HSE06 hybrid DFT gives H on N's site in free-standing monolayer h-BN (remark: depends on the cell's size; a lower bound, as the guest's own compounds aren't counted; not checked against measurements) a neutral dopant formation energy in B-rich conditions with H2(g) as the H reference of 3.51 eV and a neutral dopant formation energy in N-rich conditions with H2(g) as the H reference of 6.18 eV.
r2SCAN+rVV10 gives an AbbA BccB-stacked parallel GaS bilayer (sites lettered from the bottom, anions in capitals, doped by two symmetric gates, carriers at 300 K, atoms held fixed, steps are vacuum above minus below, each extrapolated to the plane midway between the outermost atoms) (remark: this method missed its lab check) a potential step at an electron density of 3×10¹³ cm⁻² of -4.5 mV.
DD-RSH-CAM predicts that As_N in β-Si3N4 (on the 6h site with 3 Si neighbours at a mean 1.74 Å) (remark: a charge may not be stable; the carriers may be the host's own) has a transition level ε(4+/3+) measured from the VBM of 0.29 eV, a transition level ε(4+/3+) measured down from the CBM of 6.59 eV, a transition level ε(3+/2+) measured from the VBM of 0.38 eV and a transition level ε(3+/2+) measured down from the CBM of 6.50 eV.
r2SCAN meta-GGA gives an O atom (bonded to 3 In and 1 Zn; 2.95 Å from the defect) at an O vacancy holding one H (charge +1; as H on metal; the missing O was bonded to 4 In; nearest metals In at 2.1 Å, In at 2.3 Å, In at 2.3 Å, In at 2.5 Å and Ga at 3.5 Å) in amorphous In-Ga-Zn oxide (In:Ga:Zn = 3:1:2) (remark: such values missed their lab check; a learned potential made the glass; the sign means little, as η is near 1) a C_Q (e²qQ/h) of ¹⁷O of 2.80 MHz and a η (EFG) of 0.95.
ωB97M-V//ωB97X-D3(BJ) gives the gas-phase addition reaction of MoO2Br2 with BH3 giving MoH(O)(BH2O)Br2 (remark: not checked against measurements) an enthalpy change from reactants to products at 298 K of -95.0 kJ mol⁻¹, a Gibbs free energy change for the reaction at 100 °C and 1 bar of -46.1 kJ mol⁻¹, a Gibbs free energy change for the reaction at 200 °C and 1 bar of -32.4 kJ mol⁻¹, a Gibbs free energy change for the reaction at 300 °C and 1 bar of -18.7 kJ mol⁻¹ and a Gibbs free energy change for the reaction at 400 °C and 1 bar of -5.1 kJ mol⁻¹.
DD-PBE0 on HSE06 geometries predicts that the (Ge_Al + V_Al) complex in corundum (Al2O3) (charge 0, spin 1, about C1 symmetry, nucleus: Al with 6 O at 1.82 to 2.00 Å, 1.93 Å from the atom with the most spin) (remark: the ground state is unsure; the isotropic part lacks core polarization) has a ²⁷Al isotropic hyperfine coupling constant of -12.2 MHz and a ²⁷Al anisotropic hyperfine constant b (A∥ = a + 2b) of 0.68 MHz.
DD-r2SCAN + one-dimensional multiphonon theory with HSE06 coupling gives F on O's site in alpha-quartz SiO2 (P3221) (net spin 0 μB at charge +1 and 1 μB at charge 0) (remark: one charge is never the lowest (negative U); one vibration describes it poorly; from an extrapolated curve; other routes probably dominate; near or past the s-wave limit, so it only shows fast capture; such values missed their lab check badly, and real capture can be far faster) a direct multiphonon electron capture cross-section at 300 K, charge state +1 of 1.8e-13 cm².
r2SCAN+rVV10//rev-vdW-DF2 gives an adlayer of acac on Mo(321) (1.11 nm² cell, acac: acetylacetonate) (remark: not checked against measurements; a forced packing, past saturation) an E_f/adsorbate (mean) at 4.5 per nm², gas references CH4, H2O and H2 of 3.81 eV.
HSE06 hybrid DFT gives an O vacancy occupied by two H in amorphous Ga-Zn oxide with Ga:Zn = 1:1 (remark: a learned potential made the glass; not checked against measurements; the RPA puts such levels lower in energy) a SD of the (+2/0) CTL over sites of 0.28 eV and a site-to-site variation (standard deviation) of the +2/0 level, after any energetically favorable hop at each charge of 0.19 eV.
PBE0-D3(BJ)/SMD//B3LYP-D4 predicts that the aqueous cleavage of the Ga-O bond of Ga(OH)2(H2O)-OZn(OH)(H2O)2 (a cluster model of an oxide of In, Ga, Zn or Sn, such as IGZO or ITO) by water (3 further explicit waters, in pure water, hydrolysis) (remark: this method missed its lab check; the metal has fewer neighbors than in many solids, so may react far more easily than its film; the metal may hold too few waters; ωB97M-V's barriers on metals are below measured ones; forms with a further bridge, which can be much lower, were left out) has a ΔG‡(25 °C, largest rise from reactants or any earlier minimum) of 50.6 kJ mol⁻¹ and a log10 of the per-bond transition state theory rate in s⁻¹ at 25 °C in pure H2O of 3.9.
harmonic transition-state theory on r2SCAN+rVV10//rev-vdW-DF2 gives the surface step Ti(C2H5)Cl3* + H* ⟶ TiCl3* + C2H6* on Al3Ti(110) terminated by Al (remark: the same calculation in rev-vdW-DF2 missed its lab check on barriers) a log10 of the forward rate constant in s⁻¹ at 200 °C, per site at unit coverages of 4.5, a log10 of the forward rate constant in s⁻¹ at 300 °C, per site at unit coverages of 6.1 and a log10 of the forward rate constant in s⁻¹ at 400 °C, per site at unit coverages of 7.3.
r2SCAN+rVV10 gives H2 adsorbed on fluorinated monoclinic HfO2(001), with 7.6 bridging F per nm² (coverage 0.95 per nm², intact) (remark: one of several forms of this termination; the surface is metastable, as it has a lower form) a net atoms-in-molecules (Bader) charge on the adsorbate of 0.02 e and a VL shift upon adsorption of -0.16 eV.